Compound; System; Functional; Remark; Effective CN of O; Average bond length of O [Å]
P21/c Hf₀.₅Zr₀.₅O₂ with 18.8% of the cations replaced by Sm, charge-balanced by O vacancies at 4.69% site concentration; relaxed lattice parameters and positions (zero stress), one Hf₁₃Zr₁₃Sm₆O₆₁ SQS, no configurational averaging; r2SCAN+rVV10; -; 3.3; 2.150
vacancy-compensated Ba-doped Pca2₁ Hf₀.₅Zr₀.₅O₂, Ba on 3.12% of cation sites and vacancies on 1.56% of O sites; (001) growth plane, +3% biaxial strain, disorder represented by a single quasi-random Zr₁₆Hf₁₅BaO₆₃ supercell; r2SCAN+rVV10; -; 3.1; 2.145
antipolar orthorhombic (Pbca) Hf0.5Zr0.5O2 with Ti on 12.5% of the cation sites; stress-free, one quasi-random Hf14Zr14Ti4O64 cell; r2SCAN+rVV10; -; 3.4; 2.119
P21/c Hf₀.₅Zr₀.₅O₂ with 3.12% of the cations replaced by Be, charge-balanced by O vacancies at 1.56% site concentration; εxx = εyy = -2% referred to the polar phase's (001) plane, this phase's own lowest-energy orientation, one SQS realization, Zr₁₆Hf₁₅BeO₆₃; r2SCAN+rVV10; -; 3.2; 2.085
lanthanum and tungsten co-doped tetragonal-phase HfO₂ (P42/nmc), at 12.5% and 6.25% of cation sites, respectively; relaxed lattice parameters and positions (zero stress), one Hf₂₆La₄W₂O₆₄ SQS, no configurational averaging; r2SCAN+rVV10; the tetragonal cell is distorted, and is tetragonal only on average; 3.0; 2.112
polar o-Hf₀.₅Zr₀.₅O₂ with 6.25% of the cations replaced by Ti; εxx = εyy = 0% referred to the polar phase's (111) plane, this phase's own lowest-energy orientation, one SQS realization, Hf₁₅Zr₁₅Ti₂O₆₄; r2SCAN+rVV10; -; 3.4; 2.125
Hf₀.₅Zr₀.₅O₂, tetragonal, S.G. P42/nmc, 6.25% of cation sites occupied by Ce; εxx = εyy = 0% referred to the polar phase's (111) plane, this phase's own lowest-energy orientation, one SQS realization, Hf₁₅Zr₁₅Ce₂O₆₄; r2SCAN+rVV10; -; 3.3; 2.157
antipolar orthorhombic (Pbca) Hf₀.₅Zr₀.₅O₂ doped with 6.25 cat.% Sr, charge-compensated by oxygen vacancies on 3.12% of the O sites; relaxed lattice parameters and positions (zero stress), one Hf₁₅Zr₁₅Sr₂O₆₂ SQS, no configurational averaging; r2SCAN+rVV10; -; 3.3; 2.134
Al,Ge-codoped t-ZrO₂ (P42/nmc) with 12.5% Al and 6.25% Ge on the cation sublattice and 3.12% of O sites vacant for charge compensation; relaxed lattice parameters and positions (zero stress), one Zr₂₆Al₄Ge₂O₆₂ SQS, no configurational averaging; r2SCAN+rVV10; the tetragonal cell is distorted, and is tetragonal only on average; 2.9; 2.058
Hf₀.₅Zr₀.₅O₂, tetragonal, S.G. P42/nmc, 9.38% of cation sites occupied by Ge; relaxed lattice parameters and positions (zero stress), one Zr₁₅Hf₁₄Ge₃O₆₄ SQS, no configurational averaging; r2SCAN+rVV10; the tetragonal cell is distorted, and is tetragonal only on average; 2.9; 2.078
polar orthorhombic (Pca21) Hf0.5Zr0.5O2 with Sc on 6.25% of the cation sites and compensating vacancies on 1.56% of the O sites; clamped to the polar phase's (001) plane at -2% biaxial strain, in its own lowest orientation, one quasi-random Hf15Zr15Sc2O63 cell; r2SCAN+rVV10; -; 3.4; 2.132
tetragonal (P42/nmc) HfO2 with In on 12.5% of the cation sites and Nb on 12.5% of the cation sites; stress-free, one quasi-random Hf24In4Nb4O64 cell; r2SCAN+rVV10; the tetragonal cell is distorted, and is tetragonal only on average; 3.1; 2.105
wurtzite-structure Zn₀.₆₇Mg₀.₃₃O with 8.33% cation-site occupancy by aluminum and 4.17% charge-compensating metal-site vacancies; relaxed lattice parameters and positions (zero stress), one Zn₂₆Mg₁₆Al₄O₄₈ SQS, no configurational averaging; r2SCAN+rVV10; -; 3.7; 1.940
polar orthorhombic (Pca21) ZrO2 with La on 12.5% of the cation sites, Ge on 6.25% of the cation sites and compensating vacancies on 3.12% of the O sites; stress-free, one quasi-random Zr26La4Ge2O62 cell; r2SCAN+rVV10; "the polar phase is strongly distorted; a more distorted form of the stress-free polar phase is lower"; 2.9; 2.109
monoclinic (P21/c) Hf0.5Zr0.5O2 with Ti on 3.12% of the cation sites; stress-free, one quasi-random Zr16Hf15TiO64 cell; r2SCAN+rVV10; -; 3.4; 2.130
Hf₀.₅Zr₀.₅O₂, tetragonal, S.G. P42/nmc, 6.25% of cation sites occupied by Si; εxx = εyy = -3% referred to the polar phase's (111) plane, this phase's own lowest-energy orientation, one SQS realization, Hf₁₅Zr₁₅Si₂O₆₄; r2SCAN+rVV10; the tetragonal cell is distorted, and is tetragonal only on average; 3.0; 2.068
vacancy-compensated Sr-doped Pca2₁ Hf₀.₅Zr₀.₅O₂, Sr on 9.38% of cation sites and vacancies on 4.69% of O sites; relaxed lattice parameters and positions (zero stress), one Zr₁₅Hf₁₄Sr₃O₆₁ SQS, no configurational averaging; r2SCAN+rVV10; -; 3.2; 2.134
tetragonal (P42/nmc) ZrO2 with La on 6.25% of the cation sites and Nb on 6.25% of the cation sites; clamped to the polar phase's (001) plane at -2% biaxial strain, in its own lowest orientation, one quasi-random Zr28La2Nb2O64 cell; r2SCAN+rVV10; -; 3.2; 2.140
vacancy-compensated Al-doped Pca2₁ Hf₀.₅Zr₀.₅O₂, Al on 6.25% of cation sites and vacancies on 1.56% of O sites; (001) growth plane, 0% biaxial strain, disorder represented by a single quasi-random Hf₁₅Zr₁₅Al₂O₆₃ supercell; r2SCAN+rVV10; -; 3.3; 2.113
polar o-phase Hf₀.₅Zr₀.₅O₂ (Pca2_1) doped with Ca on 3.12% of cation sites, with 1.56% of the O sites vacant for charge compensation and a further 1.56% vacant uncompensated; relaxed lattice parameters and positions (zero stress), one Zr₁₆Hf₁₅CaO₆₂ SQS, no configurational averaging; r2SCAN+rVV10; -; 3.4; 2.137
antipolar orthorhombic (Pbca) Hf₀.₅Zr₀.₅O₂ doped with 6.25 cat.% Gd, charge-compensated by oxygen vacancies on 1.56% of the O sites; εxx = εyy = -2% referred to the polar phase's (111) plane, this phase's own lowest-energy orientation, one SQS realization, Hf₁₅Zr₁₅Gd₂O₆₃; r2SCAN+rVV10; -; 3.4; 2.129
tetragonal (P42/nmc) Hf0.5Zr0.5O2 with Gd on 6.25% of the cation sites and compensating vacancies on 1.56% of the O sites; stress-free, one quasi-random Hf15Zr15Gd2O63 cell; r2SCAN+rVV10; "the tetragonal cell is distorted, and is tetragonal only on average; the atoms moved further after the cell was relaxed, which leaves some stress"; 3.4; 2.151
P21/c Hf₀.₅Zr₀.₅O₂ with 12.5% of the cations replaced by Bi, charge-balanced by O vacancies at 3.12% site concentration; relaxed lattice parameters and positions (zero stress), one Hf₁₄Zr₁₄Bi₄O₆₂ SQS, no configurational averaging; r2SCAN+rVV10; -; 3.3; 2.136
non-polar Pbcn phase of HfO₂ with 3.12% of the cations replaced by Lu and 3.12% by Ta; relaxed lattice parameters and positions (zero stress), one Hf₃₀LuTaO₆₄ SQS, no configurational averaging; r2SCAN+rVV10; -; 2.9; 2.079
antipolar orthorhombic (Pbca) Hf₀.₅Zr₀.₅O₂ doped with 3.12 cat.% Ca, charge-compensated by oxygen vacancies on 1.56% of the O sites; εxx = εyy = +3% referred to the polar phase's (001) plane, this phase's own lowest-energy orientation, one SQS realization, Zr₁₆Hf₁₅CaO₆₃; r2SCAN+rVV10; -; 3.4; 2.155
Na and Y co-doped wurtzite ZnO (8.33% and 8.33% of cation sites, respectively); relaxed lattice parameters and positions (zero stress), one Zn₄₀Na₄Y₄O₄₈ SQS, no configurational averaging; r2SCAN+rVV10; -; 3.8; 1.992
antipolar orthorhombic (Pbca) Hf₀.₅Zr₀.₅O₂ doped with 6.25 cat.% La, charge-compensated by oxygen vacancies on 1.56% of the O sites; εxx = εyy = +2% referred to the polar phase's (001) plane, this phase's own lowest-energy orientation, one SQS realization, Hf₁₅Zr₁₅La₂O₆₃; r2SCAN+rVV10; -; 3.3; 2.156
polar orthorhombic (Pca21) ZrO₂ with Sr on 3.12% of the cation sites and Mo on 3.12% of the cation sites; relaxed lattice parameters and positions (zero stress), one Zr₃₀SrMoO₆₄ SQS, no configurational averaging; r2SCAN+rVV10; -; 3.3; 2.134
Hf₀.₅Zr₀.₅O₂, tetragonal, S.G. P42/nmc, 12.5% of cation sites occupied by Ce; relaxed lattice parameters and positions (zero stress), one Hf₁₄Zr₁₄Ce₄O₆₄ SQS, no configurational averaging; r2SCAN+rVV10; -; 3.4; 2.169
polar o-Hf₀.₅Zr₀.₅O₂ with 6.25% of the cations replaced by Ge; εxx = εyy = -2% referred to the polar phase's (111) plane, this phase's own lowest-energy orientation, one SQS realization, Hf₁₅Zr₁₅Ge₂O₆₄; r2SCAN+rVV10; -; 3.2; 2.097
P21/c Hf₀.₅Zr₀.₅O₂ with 3.12% of the cations replaced by Mg, charge-balanced by O vacancies at 1.56% site concentration; εxx = εyy = +3% referred to the polar phase's (111) plane, this phase's own lowest-energy orientation, one SQS realization, Zr₁₆Hf₁₅MgO₆₃; r2SCAN+rVV10; -; 3.4; 2.133
antipolar orthorhombic (Pbca) HfO2 with Sc on 12.5% of the cation sites and Ta on 12.5% of the cation sites; stress-free, one quasi-random Hf24Sc4Ta4O64 cell; r2SCAN+rVV10; -; 3.4; 2.118